{"formula": "VRuIrSi3", "sg": "#25", "xc": "MACE-MPA-0 (machine-learned potential)", "lowest optical phonon at the zone centre (negative if imaginary) [cm⁻¹]": 92.52}